Formula & Symmetry & System & Theory & Calculated min. direct gap [eV] \\
\hline
Pb5Mg2Se2Te5 & R3m & - & SCAN+rVV10 & 0.765 \\
wolframite-type zinc tungstate & - & -1% uniaxial strain parallel to [001] & vdW-DF2 & 2.989 \\